Calculated properties

Within r2SCAN, CsCuCdTe2 [I-4m2, No. 119] is found to have a density of 5.76 g cm⁻³, an E_hull (compound itself excluded from the hull) of 53 meV/atom and a cohesion energy of 2.69 eV atom⁻¹.